Calculated properties

vanadium–rhenium neutral-atom pair in isolation, spin-polarized (unrestricted), lowest state found by scalar-relativistic r2SCAN => twice the total spin projection (2S_z) at 0.3 Å 2, twice the total spin projection (2S_z) at 0.35 Å 4, twice the total spin projection (2S_z) at 0.4 Å 2, twice the total spin projection (2S_z) at 0.45 Å 2, twice the total spin projection (2S_z) at 0.5 Å 2, twice the total spin projection (2S_z) at 0.6 Å 2
an isolated pair of neutral Al and Bi atoms, lowest electronic state found, spin-unrestricted by scalar-relativistic ωB97M-V (remark: unlike r2SCAN's) => twice the total spin projection (2S_z) at 0.25 Å 0.00, twice the total spin projection (2S_z) at 0.3 Å 0.00, twice the total spin projection (2S_z) at 0.35 Å 0.00, twice the total spin projection (2S_z) at 0.4 Å 0.00
beryllium–platinum neutral-atom pair in isolation, spin-polarized (unrestricted), lowest state found by scalar-relativistic r2SCAN => twice the total spin projection (2S_z) at 1 Å 0.00, twice the total spin projection (2S_z) at 1.1 Å 0.00, twice the total spin projection (2S_z) at 1.2 Å 0.00, twice the total spin projection (2S_z) at 1.3 Å 0.00, twice the total spin projection (2S_z) at 1.4 Å 0.00, twice the total spin projection (2S_z) at 1.5 Å 0.00
technetium–indium neutral-atom pair in isolation, spin-polarized (unrestricted), lowest state found by scalar-relativistic MP2 (remark: unlike r2SCAN's) => twice the total spin projection (2S_z) at 1.5 Å 0.00
yttrium–silver neutral-atom pair in isolation, spin-polarized (unrestricted), lowest state found by scalar-relativistic r2SCAN => twice the total spin projection (2S_z) at 0.3 Å 2, twice the total spin projection (2S_z) at 0.35 Å 2, twice the total spin projection (2S_z) at 0.45 Å 2, twice the total spin projection (2S_z) at 0.6 Å 4, twice the total spin projection (2S_z) at 0.7 Å 2, twice the total spin projection (2S_z) at 0.8 Å 2
nitrogen–titanium neutral-atom pair in isolation, spin-polarized (unrestricted), lowest state found by scalar-relativistic ωB97M-V (remark: unlike r2SCAN's) => twice the total spin projection (2S_z) at 0.45 Å 1, twice the total spin projection (2S_z) at 0.8 Å 1
indium–iridium neutral-atom pair in isolation, spin-polarized (unrestricted), lowest state found by scalar-relativistic PBE0 (remark: unlike r2SCAN's) => twice the total spin projection (2S_z) at 0.45 Å 2
manganese–strontium neutral-atom pair in isolation, spin-polarized (unrestricted), lowest state found by scalar-relativistic Hartree-Fock (remark: unlike r2SCAN's) => twice the total spin projection (2S_z) at 0.3 Å 3, twice the total spin projection (2S_z) at 1.3 Å 3, twice the total spin projection (2S_z) at 1.4 Å 3, twice the total spin projection (2S_z) at 1.5 Å 3, twice the total spin projection (2S_z) at 2.2 Å 7, twice the total spin projection (2S_z) at 2.4 Å 7
neon–hafnium neutral-atom pair in isolation, spin-polarized (unrestricted), lowest state found by scalar-relativistic CCSD(T) (remark: unlike r2SCAN's) => twice the total spin projection (2S_z) at 1 Å 2, twice the total spin projection (2S_z) at 1.1 Å 2, twice the total spin projection (2S_z) at 1.2 Å 2, twice the total spin projection (2S_z) at 1.3 Å 2, twice the total spin projection (2S_z) at 1.4 Å 2, twice the total spin projection (2S_z) at 1.5 Å 2
molybdenum–hafnium neutral-atom pair in isolation, spin-polarized (unrestricted), lowest state found by scalar-relativistic r2SCAN => twice the total spin projection (2S_z) at 0.35 Å 2, twice the total spin projection (2S_z) at 0.4 Å 2, twice the total spin projection (2S_z) at 0.45 Å 0.00, twice the total spin projection (2S_z) at 0.5 Å 0.00, twice the total spin projection (2S_z) at 0.6 Å 0.00, twice the total spin projection (2S_z) at 0.7 Å 0.00
selenium–cadmium neutral-atom pair in isolation, spin-polarized (unrestricted), lowest state found by scalar-relativistic r2SCAN (remark: spin-contaminated, so the true ground state's may differ) => twice the total spin projection (2S_z) at 0.4 Å 0.00, twice the total spin projection (2S_z) at 0.5 Å 0.00, twice the total spin projection (2S_z) at 0.7 Å 0.00
manganese–silver neutral-atom pair in isolation, spin-polarized (unrestricted), lowest state found by scalar-relativistic r2SCAN => twice the total spin projection (2S_z) at 0.25 Å 2, twice the total spin projection (2S_z) at 0.3 Å 2, twice the total spin projection (2S_z) at 0.35 Å 2, twice the total spin projection (2S_z) at 0.4 Å 2, twice the total spin projection (2S_z) at 0.45 Å 2, twice the total spin projection (2S_z) at 0.5 Å 2
helium–cadmium neutral-atom pair in isolation, spin-polarized (unrestricted), lowest state found by scalar-relativistic ωB97M-V (remark: unlike r2SCAN's) => twice the total spin projection (2S_z) at 0.3 Å 0.00
sulfur–cesium neutral-atom pair in isolation, spin-polarized (unrestricted), lowest state found by scalar-relativistic PBE0 (remark: unlike r2SCAN's) => twice the total spin projection (2S_z) at 0.25 Å 5, twice the total spin projection (2S_z) at 0.35 Å 1
boron–iodine neutral-atom pair in isolation, spin-polarized (unrestricted), lowest state found by scalar-relativistic r2SCAN => twice the total spin projection (2S_z) at 0.2 Å 2, twice the total spin projection (2S_z) at 0.25 Å 2, twice the total spin projection (2S_z) at 0.3 Å 2, twice the total spin projection (2S_z) at 0.35 Å 2, twice the total spin projection (2S_z) at 0.4 Å 2, twice the total spin projection (2S_z) at 0.45 Å 2
an isolated pair of neutral Pb and Bi atoms, lowest electronic state found, spin-unrestricted by scalar-relativistic r2SCAN => twice the total spin projection (2S_z) at 0.45 Å 1, twice the total spin projection (2S_z) at 0.5 Å 3, twice the total spin projection (2S_z) at 0.6 Å 1, twice the total spin projection (2S_z) at 0.7 Å 3, twice the total spin projection (2S_z) at 0.8 Å 3, twice the total spin projection (2S_z) at 1 Å 1